DFT results

ordered Hf₀.₂₅Zr₀.₂₅Ti₀.₅N (I4̄m2, No. 119), substitutional vanadium on the titanium site (site 1 of 2), 1 in 8; DFT-PBEsol; average DOS within approximately ±0.4 eV of the Fermi level 0.412 states/eV per atom; spin polarisation near the Fermi level 2.49 %; total spin moment per cell 0.833 μ_B; largest single-site spin moment (m_max) 0.852 μ_B
AuCuSn₂ (P3m1, No. 156); r2SCAN+D3(BJ)-ATM; average DOS within approximately ±0.4 eV of the Fermi level 0.308 states/eV per atom
TaWMo₂Se₈ (P3m1, No. 156); GFN1-xTB (tight binding); average DOS within approximately ±0.4 eV of the Fermi level 0.272 states/eV per atom
Cu (Fm-3m); optB88-vdW; average DOS within approximately ±0.4 eV of the Fermi level 0.319 states/eV per atom; intraband plasma frequency ωp (isotropic average) 9.242 eV; direction-averaged resistivity scaling figure of merit (ρ0λ) 6.543 10⁻¹⁶ Ω m²; vs experimental value: plasma energy = 8.76 eV (Drude fit to optical data)
ordered TaWGe₀.₅Si₃.₅ (Cm, No. 8), Al_Ge defect, 1 in 4; r2SCAN+D3(BJ)-ATM; average DOS within approximately ±0.4 eV of the Fermi level 0.227 states/eV per atom
VNbO₄ (I4₁md, No. 109), W_Nb defect, 25% W; DFT-PBEsol; average DOS within approximately ±0.4 eV of the Fermi level 0.438 states/eV per atom; spin polarisation near the Fermi level 50.97 %; total spin moment per cell 8.643 μ_B; largest single-site spin moment (m_max) 1.349 μ_B
ZrMoTi₆S₁₆ (Immm, No. 71); DFT-PBEsol; average DOS within approximately ±0.4 eV of the Fermi level 0.360 states/eV per atom
Pt₆GeGa₂ (P6̄, No. 174); optB88-vdW; average DOS within approximately ±0.4 eV of the Fermi level 0.457 states/eV per atom
CsBiO₃ (Pm3̄m, No. 221); DFT-PBEsol; average DOS within approximately ±0.4 eV of the Fermi level 0.457 states/eV per atom; Hill-averaged shear modulus GH 66.36 GPa; isotropic Young's modulus in the Voigt–Reuss–Hill (VRH) scheme 159.2 GPa; elastic modulus C11 193.1 GPa; elastic modulus C12 36.10 GPa; elastic modulus C44 59.30 GPa
NbWSSe3 (P3m1), As substituting for S, 1 in 4; PBE+D3(BJ); average DOS within approximately ±0.4 eV of the Fermi level 0.493 states/eV per atom
CuGaSe₂ (P3m1, No. 156), Sn_Ga defect, 1 in 9; PW91; average DOS within approximately ±0.4 eV of the Fermi level 0.144 states/eV per atom
NiAl₇ (C2/m, No. 12); DFT-r2SCAN; average DOS within approximately ±0.4 eV of the Fermi level 0.345 states/eV per atom
Ga₂NP (R3m, No. 160); DFT-PBEsol; average DOS within approximately ±0.4 eV of the Fermi level 0.071 states/eV per atom
MoN (P63/mmc); DFT-r2SCAN; average DOS within approximately ±0.4 eV of the Fermi level 0.384 states/eV per atom
NiAl (R3̄m, No. 166), V_Al× defect, under +1.6% of biaxial strain in the (0001) plane ({111} on the underlying cubic axes), 32-atom cell; DFT-PBE; average DOS within approximately ±0.4 eV of the Fermi level 0.556 states/eV per atom
HfMoC (P3m1), Mn substituting for Hf, 1 in 9; RPBE; average DOS within approximately ±0.4 eV of the Fermi level 0.556 states/eV per atom; spin polarisation near the Fermi level 1.52 %; total spin moment per cell 1.632 μ_B; largest single-site spin moment (m_max) 2.324 μ_B
TaNb₂C₃ (P2/m, No. 10), V_Nb× defect (site 3 of 3), 24-atom cell; DFT-r2SCAN; average DOS within approximately ±0.4 eV of the Fermi level 0.294 states/eV per atom
L10 NiFe, Pt_Ni defect, under +0.75% of biaxial strain in the (001) plane, 25% Pt; MS2; average DOS within approximately ±0.4 eV of the Fermi level 0.593 states/eV per atom; spin polarisation near the Fermi level -34.83 %; total spin moment per cell 13.26 μ_B; largest single-site spin moment (m_max) 2.755 μ_B
ZrN (Cmcm), C substituting for N, under -1.5% of biaxial strain in the (11-20) plane, 12.5% C; DFT-PBEsol; average DOS within approximately ±0.4 eV of the Fermi level 0.249 states/eV per atom
Ag; PBE+D3(BJ) (remark: doubtful); average DOS within approximately ±0.4 eV of the Fermi level 0.264 states/eV per atom
cuprostibite (Cu₂Sb); PBE+D3(BJ); average DOS within approximately ±0.4 eV of the Fermi level 0.302 states/eV per atom
ordered Hf₀.₅Ti₀.₅SnS₄ (P1, No. 1), Bi_Sn defect (site 2 of 2), 1 in 4; optB88-vdW; average DOS within approximately ±0.4 eV of the Fermi level 0.210 states/eV per atom
CuSn₃O₄ (P4mm, No. 99); rev-vdW-DF2; average DOS within approximately ±0.4 eV of the Fermi level 0.200 states/eV per atom
AgBiO₃ (R3̄, No. 148); DFT-r2SCAN (remark: doubtful); average DOS within approximately ±0.4 eV of the Fermi level 0.201 states/eV per atom
Ba₂Fe₄P₃Br₃ (Amm2, No. 38); DFT (LDA); average DOS within approximately ±0.4 eV of the Fermi level 0.728 states/eV per atom; spin polarisation near the Fermi level -28.78 %; largest single-site spin moment (m_max) 2.188 μ_B
TiSi (Cmmm, No. 65), V_Ti× defect, 32-atom cell; DFT-r2SCAN; average DOS within approximately ±0.4 eV of the Fermi level 0.593 states/eV per atom
eta2-AlCu, Sn_Al defect (next to 6 Al and 6 Cu), 6.67% Sn; DFT-PBEsol; average DOS within approximately ±0.4 eV of the Fermi level 0.211 states/eV per atom
Ti₂NbMoN₄ (P3m1, No. 156), V_N× defect (next to 6 Ti), 32-atom cell; DFT-PBE; average DOS within approximately ±0.4 eV of the Fermi level 0.549 states/eV per atom
MoSi2C3 (P3m1), Sb substituting for Si (site 1 of 2), 25% Sb; WC; average DOS within approximately ±0.4 eV of the Fermi level 0.417 states/eV per atom
MoReS3Se (P3m1), under -3% of biaxial strain in the (0001) plane; SCAN; average DOS within approximately ±0.4 eV of the Fermi level 0.260 states/eV per atom
In₅Ga₂Sb₇ (R3m, No. 160), Te_Sb defect (site 6 of 7), 14.3% Te; PBE+D3(BJ) (remark: doubtful); average DOS within approximately ±0.4 eV of the Fermi level 0.209 states/eV per atom
WReO6 (P4/mmm), neutral H interstitial, 32-atom cell; DFT-PBEsol; average DOS within approximately ±0.4 eV of the Fermi level 0.195 states/eV per atom